a LaCoN$_3$(100) slab (space group P$\bar{1}$) (8.1 Å thick film) was studied in GGA-PBEsol, where its conduction band minimum below the vacuum level equals 2.55 eV.
Within HSE12+SOC, a KIrS$_2$(11$\bar{2}$0) slab (space group P$\bar{3}$m1) (14.7 Å thick film) is found to have a conduction band minimum below the vacuum level of 2.18 eV.